Within DFT (PBEsol), amorphous Ni₃₀Al₄₅C₂₅ (a-Ni₃₀Al₄₅C₂₅) (quenched from the melt) (remark: some light atoms bonded to each other; not fully relaxed; a learned potential made the glass) is found to have a typical spacing between each carbon atom and the closest other carbon atom of 1.40 angstrom, a typical d(C–nearest Ni) of 1.99 angstrom, a typical d(C–nearest Al) of 2.04 angstrom, a typical spacing between each nickel atom and the closest other nickel atom of 2.51 angstrom, a typical d(Ni–nearest Al) of 2.38 angstrom and a typical spacing between each aluminum atom and the closest other aluminum atom of 2.69 angstrom.